Simulation summary

At the DFT (PBEsol) level, ordered ScIn0.5Ga0.5O3 in R3, no. 146 shows a lowest q = 0 optical phonon frequency ν_opt (minus sign if imaginary) of 161.3 cm^-1. At the DFT (PBE) level, ZrWGe in P3m1 shows a lowest q = 0 optical phonon frequency ν_opt (minus sign if imaginary) of 126.9 cm^-1. At the SevenNet-0 (machine-learned potential) level, a two-dimensional structure of ordered MoTe1.5S0.5 (ε_biax = +2.4% in plane) shows a lowest q = 0 optical phonon frequency ν_opt (minus sign if imaginary) of 48.61 cm^-1. At the PET-OMat-S (machine-learned potential) level, ScNbCo2Bi2 in R3m shows a lowest q = 0 optical phonon frequency ν_opt (minus sign if imaginary) of 92.93 cm^-1. At the DFT (PBEsol) level, zinc-blende CuBr (+2% uniaxial strain parallel to [111]) shows a lowest q = 0 optical phonon frequency ν_opt (minus sign if imaginary) of 142.2 cm^-1. At the SevenNet-l3i5 (machine-learned potential) level, Ba2Si in Fm-3m, no. 225 shows a lowest q = 0 optical phonon frequency ν_opt (minus sign if imaginary) of 48.55 cm^-1. At the DFT (PBEsol) level, GeSiO4 in Cmmm (+1% biaxial strain in the (001) plane) shows a lowest q = 0 optical phonon frequency ν_opt (minus sign if imaginary) of 184.8 cm^-1 and a relative permittivity εr (electronic contribution, averaged over directions) of 3.910. According to DFT (PBEsol), ordered Mg0.75Cd0.25O in Pm-3m, no. 221 (under biaxial strain of +2% in the (001) plane) has a lowest q = 0 optical phonon frequency ν_opt (minus sign if imaginary) of 125.2 cm^-1, a relative permittivity εr (electronic contribution, averaged over directions) of 4.009, a long-wavelength refractive index n∞ averaged over polarisation directions of 2.002 and a double refraction (ne − no) of -0.016.